Simulation summary

- TiC (Fm-3m), Re on Ti's site, rich limits set by the pure elements or spontaneous vacancies, ignoring other compounds: PBEsol on r²SCAN geometries (remark: not checked against measurements) Re impurity formation energy in the Ti-rich limit, referenced to bulk Re 0.54 eV, Re impurity formation energy in the C-rich limit, referenced to bulk Re -0.13 eV
- Sb_i in amorphous Ta4N, initial guess: largest voids, structure relaxed, mean across sites: DFT (r2SCAN) (remark: not checked against measurements; a learned potential made the glass; the glass settled further at some sites) solution energy relative to bulk Sb -0.16 eV